DFT results

crystal & space group & theory & calculated E$_{gap}$ [eV] \\
\hline
La3BiO7 & Cmcm & DD-r²SCANH with spin-orbit coupling & 3.5 \\